{"compound": "monoclinic Sr2LuPaO6", "space_group": "P21/c", "method": "r²SCAN", "computed band gap [eV]": 3.7}
{"compound": "trigonal Rb2MnBr6", "space_group": "P-3m1", "method": "r2SCAN+U", "formation enthalpy [eV/atom]": -1.3}
{"compound": "orthorhombic lithium manganese silicate", "space_group": "Pmn21", "method": "r²SCAN", "largest atomic magnetic moment [μ_B]": 4.02, "saturation magnetisation μ_0M_s [T]": 0.00, "energetic preference for ferromagnetism over the lowest-lying alternative ordering [meV per magnetic atom]": -9}
{"compound": "AgMnF5", "space_group": "P-1", "method": "r2SCAN+U", "volume per atom [Å3/atom]": 14}
{"compound": "orthorhombic CrSi2B2", "space_group": "Pnnm", "method": "GGA-PBE", "largest atomic magnetic moment [μ_B]": 1.07, "saturation magnetisation μ_0M_s [T]": 0.00, "abs(P(EF)) [%]": 0.0, "energetic preference for ferromagnetism over the lowest-lying alternative ordering [meV per magnetic atom]": -15}
{"compound": "Eu3SnO", "space_group": "Pm-3m", "method": "r2SCAN+rVV10", "formation enthalpy [eV/atom]": -1.8}
{"compound": "orthorhombic CaCo4O5", "space_group": "Pbcn", "method": "r2SCAN+U", "net spin moment [μB/atom]": 0.0}
{"compound": "cubic Ti3Ga", "space_group": "Pm-3m", "method": "r²SCAN", "formation enthalpy [eV/atom]": -0.3}